DFT results

Compound  System  Theory  Remark  net growth per cycle (GPC) of Mo at 100 °C [atoms/nm²]
molybdenum thermal ALD on the Mo(321) surface by alternating MoOCl4 and B2H6 pulses  doses: 10 Pa for 2 s then 100 Pa for 10 s, with 5 s purges  a mean-field microkinetic model on optB88-vdW//rev-vdW-DF2 (worse than guessing on published processes)  this model missed its lab check; every site acts as a step edge in the model; saturation is unsure, as dense layers rebuild the surface; no growth of Mo, with solid B2O3 favoured; that may be false, as this functional puts deposition too far uphill  0.00